DFT results

1. Mo1 O9 W2 in P-3m1, no. 164, (0001) biaxial strain, ε = +3%: GGA-PBE (remark: doubtful: the gap is so narrow that the bands may be inverted) directionally averaged hole effective mass (harmonic mean) 1.763 m₀
2. Mo1 S4 W1 in P-6m2, no. 187, uniaxial ε_[11-20] = +2%, ε⊥ = 0: optB88-vdW effective mass of electrons 0.68 m₀
3. As2 C1 O5 in Imm2, no. 44: PBE+D3(BJ) E_f -0.9 eV atom⁻¹
4. BaHfAl4 in F-43m, -1% biaxial strain in the (111) plane: MACE-MPA-0 (machine-learned potential) ΔE vs. the undeformed cell 1.755 meV/atom, mean in-plane stress (negative in compression) -1.363 GPa
5. NiGe2 in Cmce, +1% biaxial strain in the (001) plane: vdW-DF-cx DOS near EF (about ±0.4 eV) 0.382 states/eV per atom, mean in-plane stress (negative in compression) 1.822 GPa
6. Na1 S4 W2 in P2/m, no. 10: GGA-PBEsol DOS near EF (about ±0.2 eV) 0.600 states/eV per atom
7. Ag2 Ni1 Sn1 in Pm, no. 6: r²SCAN DOS near EF (about ±0.2 eV) 0.356 states/eV per atom
8. SrHfCu2Sb4 in P4mm, at 6 GPa: PET-MAD-S 1.6 (machine-learned potential) atomic volume 21 Å^3/atom
9. Ga1 Se1, isolated sheet: PET-MAD-S 1.6 (machine-learned potential) (remark: without LO-TO splitting) maximum zone-center phonon frequency (no LO-TO splitting) 300 1/cm
10. Cu1 Li2 Sb1 in Fm-3m, no. 225: PBE+D4 minimum optical phonon frequency ω_min at the Γ point (imaginary modes negative) 60.93 1/cm
11. Ta1 Ti1 W2 in Pmmm, no. 47: r²SCAN length of lattice vector a 3.188 Å, lattice parameter b 4.510 Å, unit-cell edge length c 4.577 Å, density 15.05 g/cc, average nearest-neighbour interatomic distance 2.762 Å
12. Hf1 O4 Zr1 in P-4m2, no. 115, (110) biaxial strain, ε = +1.6%: GGA-PBEsol length of lattice vector a 3.586 Å, unit-cell edge length c 5.237 Å, density 8.230 g/cc, average nearest-neighbour interatomic distance 2.066 Å, shortest Hf–neighbor distance in the first coordination shell 2.060 Å, d_max from Hf to its first coordination shell 2.060 Å